DFT results

Crystal	Case	Functional	Remark	Result
a-SiO2 (4.1 Si-CH3/nm²)	etch step (*O)3Si(CH3) + HF(g) + H2O(g) → (*O)2SiF(CH3) + *OH + H2O(g) (HF breaking the Si-O back bond, with H2O as the proton's relay), reaction site: Si, initial bonds to O: 1.62, 1.64 and 1.67 Å, to C: 1.85 Å, bond broken: 1.62 Å, cell area: 1.45 nm²	transition-state theory on HSE06-D3(BJ)//r2SCAN+rVV10	r2SCAN+rVV10 missed its lab check on barriers; may include the release of crowding strain; one patch of a glass that a learned potential made; one site of one small amorphous model	log10 of the rate constant in s⁻¹ for reaction from the adsorbed state at 25 °C -5.7; log10 of the rate constant in s⁻¹ for reaction from the adsorbed state at 250 °C 1.3; log10 of the rate constant in s⁻¹ for reaction from the adsorbed state at 600 °C 5.0
(0001) face of β-Si3N4 bearing 6.0 NH2 and 6.0 NH per 100 Å²	reaction N-SiH2I* + NH2 → N-SiHI* + NH3 (hydrogen abstraction by a radical; following N-H* + SiH2I2 → N-SiH2I* + HI; the grafted Si is bonded to one NH of the surface), periodic cell with a 1.50 nm² cross section	transition-state theory on HSE06-D3(BJ)//r2SCAN+rVV10 with a ωB97M-V cluster correction	not checked against measurements	log10 of the rate constant (s⁻¹) for reaction from the adsorbed state at 300 °C 9.9; log10 of the rate constant (s⁻¹) for reaction from the adsorbed state at 400 °C 10.2
otherwise H-covered Si(001)-2×1	reaction Si2H6(g) → SiH3* + SiH3* (dissociative adsorption) at neighbouring atoms of two dimers in one row (bare Si and bare Si), 2.36 nm² cell	transition-state theory on r2SCAN+rVV10	this method missed its lab check on barriers	log10 of the rate constant in s⁻¹ from the adsorbed state at 800 °C 10.3; log10 of the rate constant in s⁻¹ from the adsorbed state at 1000 °C 10.5
H-passivated Si0.5Ge0.5(001)-2×1, except at the reaction site	reaction Cl* + H* → HCl(g) (recombinative desorption) at neighbouring atoms of two dimers in one row (Si-Cl and Si-H), 2.46 nm² slab cell	transition-state theory on HSE06-D3(BJ)//r2SCAN+rVV10	r2SCAN+rVV10 missed its lab check on barriers; one random arrangement of the alloy; the products lie above the transition state	log10 k (k in s⁻¹) at 400 °C -8.0; log10 k (k in s⁻¹) at 600 °C -2.9; log10 k (k in s⁻¹) at 800 °C 0.3; log10 k (k in s⁻¹) at 1000 °C 2.5
otherwise clean Si(001)-2×1, with one P atom just under the site	reaction PH2* → PH* + H* (decomposition of an adsorbed fragment; the group's H moves to a surface Si atom that is two bonds from its site, and its P atom bonds to a surface Si atom that is two bonds from its site) at the two atoms of one dimer (Si-PH2 and Si-H), 2.36 nm² cell	transition-state theory on rev-vdW-DF2//r2SCAN+rVV10	r2SCAN+rVV10 missed its lab check on barriers; a bare dimer is flat rather than buckled in some state	log10 k (k in s⁻¹) at 400 °C 7.1; log10 k (k in s⁻¹) at 600 °C 8.3; log10 k (k in s⁻¹) at 800 °C 9.1; log10 k (k in s⁻¹) at 1000 °C 9.7
otherwise hydrogen-terminated Ge(110) surface	reaction Br* + H* → HBr(g) (recombinative desorption) at two bonded surface atoms (Ge-Br and Ge-H), 1.36 nm² slab cell	transition-state theory on RPBE//r2SCAN+rVV10	r2SCAN+rVV10 missed its lab check on barriers; the products lie above the transition state	log10 k (k in s⁻¹) at 300 °C -0.9; log10 k (k in s⁻¹) at 400 °C 1.2; log10 k (k in s⁻¹) at 500 °C 2.8
(0001) surface of cobalt carrying 1.2 Cl per nm² on the terrace	etch step *CoCl2 + *Cl → CoCl3(g) (the Co is an adatom, and takes Cl from the terrace), lateral cell area of 0.84 nm²	transition-state theory on r2SCAN+rVV10	not checked against measurements; a higher saddle may lie on the way; the products lie above the transition state; the saddle may be that of another motion	log10 k for crossing the barrier at 25 °C (k in s⁻¹) 7.9; log10 k for crossing the barrier at 250 °C (k in s⁻¹) 10.1; log10 k for crossing the barrier at 600 °C (k in s⁻¹) 11.2
otherwise clean Ge(001)-2×1 with one C atom at the other end of the first atom's dimer	reaction H* + H* → H2(g) (recombinative desorption) at neighbouring atoms of two dimers in one row (Ge-H and Ge-H), 2.56 nm² slab cell	transition-state theory on RPBE//r2SCAN+rVV10	r2SCAN+rVV10 missed its lab check on barriers; a spin crossing wasn't calculated	log10 k (k in s⁻¹) at 300 °C 1.5; log10 k (k in s⁻¹) at 400 °C 3.3; log10 k (k in s⁻¹) at 500 °C 4.6
otherwise clean Si(001)-(2×1) with one subsurface As atom directly below the reaction site	reaction H* + H* → H2(g) (recombinative desorption) at neighbouring atoms of two dimers in one row (Si-H and Si-H), 2.36 nm² slab cell	transition-state theory on r2SCAN+rVV10	this method missed its lab check on barriers; a bare dimer is flat rather than buckled in some state; its electronic state is in doubt; the path was followed in a higher electronic state	log10 k (k in s⁻¹) at 400 °C -3.4; log10 k (k in s⁻¹) at 600 °C 0.6; log10 k (k in s⁻¹) at 800 °C 3.1; log10 k (k in s⁻¹) at 1000 °C 4.8
(0001) surface of titanium carrying 0.8 I per nm² on the terrace	etch step *TiI + *I → TiI2(g) (the Ti is an adatom, and takes I from the terrace), lateral cell area of 1.19 nm²	transition-state theory on r2SCAN+rVV10	not checked against measurements; r2SCAN+rVV10's magnetism here may be an artefact; the products lie above the transition state; the saddle may be that of another motion	log10 k for crossing the barrier at 25 °C (k in s⁻¹) 10.6; log10 k for crossing the barrier at 250 °C (k in s⁻¹) 11.3; log10 k for crossing the barrier at 600 °C (k in s⁻¹) 11.7
monoclinic HfO2(-111) ALD starting surface with 2.3 terminal hydroxyls and 2.3 bridging hydroxyls (OH) per nm²	reaction O-H* + TiCl4 → O-TiCl3* + HCl (first ligand exchange), 1.31 nm² slab cell	transition-state theory on r2SCAN+rVV10	this method missed its lab check on barriers; a lower path may exist	log10 of the rate constant in s⁻¹ from the adsorbed state at 100 °C 7.7; log10 of the rate constant in s⁻¹ from the adsorbed state at 200 °C 8.6; log10 of the rate constant in s⁻¹ from the adsorbed state at 300 °C 9.2; log10 of the rate constant in s⁻¹ from the adsorbed state at 400 °C 9.6
H-covered 4H-SiC(11-20)	reaction SiH2(g) + H* → SiH3* (insertion in a surface bond) at a surface Si atom, 1.07 nm² cell	transition-state theory on HSE06-D3(BJ)//r2SCAN+rVV10	not checked against measurements	log10 of the rate constant in s⁻¹ from the adsorbed state at 1100 °C 12.5; log10 of the rate constant in s⁻¹ from the adsorbed state at 1350 °C 12.5; log10 of the rate constant in s⁻¹ from the adsorbed state at 1600 °C 12.5
clean Si(001)-2x1, one subsurface Sn just under the site	reaction SiH2Cl2(g) → SiHCl2* + H* (dissociative adsorption) at the two atoms of one dimer (bare Si and bare Si), 2.36 nm² slab cell	transition-state theory on r2SCAN+rVV10	this method missed its lab check on barriers	log10 of the rate constant in s⁻¹ from the adsorbed state at 800 °C 11.4; log10 of the rate constant in s⁻¹ from the adsorbed state at 1000 °C 11.5